First-principles data

Calculations on Lu1 Pt1 Ru1 Sc1 (F-43m) with r2SCAN meta-GGA yield a density of 12.02 g cm⁻³, a cohesive energy (E_coh) of 6.05 eV per atom and a N(E_F) of 0.284 per eV per atom.
Calculations on Cu2 Na1 S2 (C2/m) with r2SCAN+rVV10 yield a density of 4.15 g cm⁻³, a cohesive energy (E_coh) of 3.70 eV per atom and a N(E_F) of 0.612 per eV per atom.
With r2SCAN meta-GGA, we obtain for SrPd2Ag4 (I4/mmm) a density of 9.02 g cm⁻³, a formation energy ΔE_cp relative to the most competing phases of 57 meV/atom and a N(E_F) of 0.30 per eV per atom.
Calculations on C6 Fe1 N6 Pb2 (P-3) with r2SCAN+rVV10 yield a density of 4.49 g cm⁻³, a formation energy ΔE_cp relative to the most competing phases of 206 meV/atom and a cohesive energy (E_coh) of 5.58 eV per atom.
Calculations on MgAl2GeAs4 (I-42m) with r2SCAN+rVV10 yield a density of 3.98 g cm⁻³ and a cohesive energy (E_coh) of 3.67 eV per atom.
With r2SCAN meta-GGA, we obtain for ZrPdSb (Pnma) a density of 8.97 g cm⁻³, a formation energy ΔE_cp relative to the most competing phases of 29 meV/atom, a cohesive energy (E_coh) of 4.92 eV per atom and a N(E_F) of 0.41 per eV per atom.
With r2SCAN+rVV10, we obtain for F6 Pb1 Th1 (P-6m2) a density of 8.21 g cm⁻³, a formation energy ΔE_cp relative to the most competing phases of 36 meV/atom and a cohesive energy (E_coh) of 5.58 eV per atom.
Calculations on C2 Ta2 Ti1 (R-3m) with r2SCAN meta-GGA yield a density of 11.65 g cm⁻³, a formation energy ΔE_cp relative to the most competing phases of -34 meV/atom, a cohesive energy (E_coh) of 8.02 eV per atom and a N(E_F) of 0.19 per eV per atom.
With r2SCAN+rVV10, we obtain for 4H-SnSe2 a density of 5.82 g cm⁻³, a formation energy ΔE_cp relative to the most competing phases of -67 meV/atom and a cohesive energy (E_coh) of 3.40 eV per atom. Experimentally, SnSe2 (P-3m1) has a cohesive energy of 3.03 eV per atom (heats of formation). Experimentally, SnSe2 (trigonal, P-3m1) has a density of 6.01 g/cm³.
Calculations on Ni2 Si2 Sr1 (I4/mmm) with r2SCAN meta-GGA yield a density of 5.22 g cm⁻³, a formation energy ΔE_cp relative to the most competing phases of 155 meV/atom, a cohesive energy (E_coh) of 4.52 eV per atom and a N(E_F) of 0.52 per eV per atom.
With r2SCAN+rVV10, we obtain for Al1 As3 Cd1 Si1 (C2221) a density of 4.66 g cm⁻³, a formation energy ΔE_cp relative to the most competing phases of 17 meV/atom and a cohesive energy (E_coh) of 3.49 eV per atom.
With r2SCAN+rVV10, we obtain for Br3 Cl3 Hg2 Pb1 (R3) a density of 6.08 g cm⁻³, a formation energy ΔE_cp relative to the most competing phases of 62 meV/atom and a cohesive energy (E_coh) of 2.28 eV per atom.
With r2SCAN meta-GGA, we obtain for DyReN2 (C2/m) a density of 13.35 g cm⁻³, a formation energy ΔE_cp relative to the most competing phases of 62 meV/atom and a N(E_F) of 0.15 per eV per atom.
With r2SCAN meta-GGA, we obtain for ZrO2 (P-421m) a density of 6.15 g cm⁻³, a formation energy ΔE_cp relative to the most competing phases of 70 meV/atom and a cohesive energy (E_coh) of 7.46 eV per atom. Experiment gives ZrO2 (phase not stated) a density of 6.1 g/cm³ (ceramic, hot isostatically pressed) and a cohesive energy of 7.573 eV per atom (heats of formation).
Calculations on rhombohedral SmOF with r2SCAN meta-GGA yield a density of 7.23 g cm⁻³ and a formation energy ΔE_cp relative to the most competing phases of -50 meV/atom. In experiments on SmOF (phase not stated), the density is 7.17 g/cm³.
With r2SCAN+rVV10, we obtain for Cl2 Hg3 O2 (P21/c) a density of 8.61 g cm⁻³, a formation energy ΔE_cp relative to the most competing phases of -2 meV/atom and a cohesive energy (E_coh) of 2.14 eV per atom. When it is measured, the density is 8.53 g/cm³ (black monoclinic).